Simulation summary

Calculations on monoclinic Sn₃SiSeO₇ [No. 5] with SCAN+rVV10 (remark: doubtful: it includes the strain energy of another functional's geometry) yield an alloy formation enthalpy from the C222 parent compounds Sn₃SiO₈ and Sn₃SiSe₈ of 175.9 meV per atom.